* 1T-CCl2Sc2 (P-3m1, #164): rVV10 (remark: doubtful) hole effective mass mh* harmonically averaged over directions 0.988 m_e
* Ga2O7Ti2 (C2/m, #12): SCAN+rVV10 hole effective mass mh* harmonically averaged over directions 1.742 m_e
* ytterbium(II) chloride (P-3m1, #164): rVV10 (remark: doubtful: two programs disagree under rVV10) hole effective mass mh* harmonically averaged over directions 8.036 m_e
* Al2In2PbSrTe8 (P422, #89): OFR2 hole effective mass mh* harmonically averaged over directions 0.603 m_e
* Na2NbO4Tl (I-42m, #121), under biaxial strain of -1% in the (110) plane: mBJ hole effective mass mh* harmonically averaged over directions 2.161 m_e
* CdBH5 (C2/c): SOGGA hole effective mass mh* harmonically averaged over directions 0.826 m_e
* Sr4GeTeSe4 (I4/m): PBEsol (remark: doubtful) hole effective mass mh* harmonically averaged over directions 0.210 m_e
* O6SrTeZr (P312, #149): mBJ (remark: doubtful) hole effective mass mh* harmonically averaged over directions 7.180 m_e